DFT results

r2SCAN predicts that an Au3In contact on ZnO(0001) has a γ_int of 0.52 J/m^2.

r2SCAN predicts that a NiBi2 contact on ZnO(10-10) has a γ_int of 1.03 J/m^2.

r2SCAN predicts that a ZrAl3 contact on c-BN(001) has a γ_int of 3.14 J/m^2.

r2SCAN predicts that ZrAl3 on ZnO(0001) has a γ_int of -3.31 J/m^2.

r2SCAN gives a Ta3Sn contact on F-terminated diamond(111) a γ_int of -3.93 J/m^2.

r2SCAN predicts that a RhBi contact on 6H-SiC(0001) has a γ_int of 1.06 J/m^2.

r2SCAN predicts that a Ni3Si contact on GaN(000-1) has a γ_int of 1.70 J/m^2.

r2SCAN predicts that a Sc contact on InAlP2(110) has a γ_int of -3.76 J/m^2.

r2SCAN predicts that an YIr2 contact on ZnO(0001) has a γ_int of -3.03 J/m^2.

r2SCAN predicts that a TiSi2 contact on AlSb(110) has a γ_int of 1.43 J/m^2.

r2SCAN gives a LaPt2 contact on 4H-SiC(0001) a γ_int of 1.00 J/m^2.

r2SCAN predicts that a TiSi2 contact on CdS(000-1) has a γ_int of 0.74 J/m^2.

r2SCAN gives a GdSi contact on CdSe(000-1) a γ_int of -0.86 J/m^2.

r2SCAN gives Cr on SiGe(001) a γ_int of 1.05 J/m^2.

r2SCAN gives a Ti3Cu4 contact on AlSb(110) a γ_int of 0.32 J/m^2.

r2SCAN predicts that an YGa2 contact on 6H-SiC(000-1) has a γ_int of 1.70 J/m^2.

r2SCAN predicts that a Sc3RuC4 contact on BeTe(001) has a γ_int of 0.08 J/m^2.

r2SCAN predicts that a ZrSi2 contact on Si(110), with Er segregated at the interface has a γ_int of 0.49 J/m^2.

r2SCAN gives LaZn on 6H-SiC(0001) a γ_int of 1.44 J/m^2.

r2SCAN gives Pb on AlAs(110) a γ_int of 0.78 J/m^2.

r2SCAN predicts that an YB12 contact on O-terminated diamond(111) has a γ_int of -4.48 J/m^2.

r2SCAN gives a GdSi2 contact on ZnO(0001) a γ_int of -3.95 J/m^2.

r2SCAN predicts that a La3Sn7 contact on Si(111) has a γ_int of 0.22 J/m^2.

r2SCAN predicts that a V2AlC contact on ZnSe(001) has a γ_int of 0.49 J/m^2.

r2SCAN predicts that ZrRu on In2AsP(001) has a γ_int of -0.14 J/m^2.

r2SCAN gives a Zr3In contact on AlN(000-1) a γ_int of 1.09 J/m^2.

r2SCAN predicts that a EuSi2 contact on O-terminated diamond(111) has a γ_int of -5.82 J/m^2.

r2SCAN gives a LaSi2 contact on GaAs(100) a γ_int of 0.02 J/m^2.

r2SCAN gives a TiN contact on AlP(001) a γ_int of 1.96 J/m^2.

r2SCAN gives a Ni contact on ZnO(0001) a γ_int of 1.72 J/m^2.

r2SCAN predicts that a Ti2Ga contact on SiGe(110) has a γ_int of 0.46 J/m^2.

r2SCAN gives AuCu3 on AlGaN2(0001) a γ_int of 1.42 J/m^2.